PET-MAD-S 1.6 (machine-learned potential) predicts that Al4P3Bi (R3m) (remark: without LO-TO splitting) has a top zone-centre optical mode of 444 cm^-1.